- (111) face of bare aluminum, ordered monolayer of the thiol C18H38S (R-SH → RS* + ½ H2, R = octadecyl), 4.15 molecules per square nanometre, with 2 in the computational cell: rev-vdW-DF2 (remark: this kind of calculation missed its lab check) monolayer thickness (from the uncoated surface's top atom to the molecules', not counting H) 19.2 Å
- clean (0001) surface of cobalt, surface Co atom (bonded to 9 Co, and to Al of the adsorbate; 0.1 Å above the adsorbate-free surface's top heavy atom; one of 2 alike) beside intact adsorbed AlEt3, adsorption density 1.19 nm⁻²: RPBE ΔSCF on r²SCAN+rVV10 geometries (remark: its lab check passed, but had no case like this; partly dissociated, with a bond stretched by over 18%; its calibration, in a metal, may not carry over; at best metastable, as a reacted form is lower; about the mean of a spin-split line) core-level Co 2p3/2 binding energy (from the Fermi level, calibrated to one measured line) 778.16 eV